Formula	System	Method	Remark	Result
asymmetric 52.2° grain boundary (5 -11 3)/(-5 -9 7) (Σ31) in fcc Cu	-	PBEsol	not checked against measurements	interfacial energy of the grain boundary 0.83 J m-2
pristine Si(001)(2×1)	reaction GeH3SiH3(g) → GeH2SiH3* + H* (dissociative adsorption) at the two atoms of one dimer (bare Si and bare Si), simulation box cross-sectional area: 2.36 nm2	HSE06-D3(BJ)//r2SCAN+rVV10	its k-points omit Γ, so the gap may be too wide	calculated E<sub>gap</sub> (thin slab, incl. surface states, before reaction) 0.94 eV; energy of the slab's highest occupied state with respect to vacuum prior to reaction -5.50 eV; slab LUMO energy relative to vacuum before the reaction step -4.56 eV; calculated electronic gap of the thin slab model with its surface states in the TS structure 0.98 eV; calculated band gap E<sub>g</sub> of the thin slab with its surface states in the product-adsorbed configuration 1.06 eV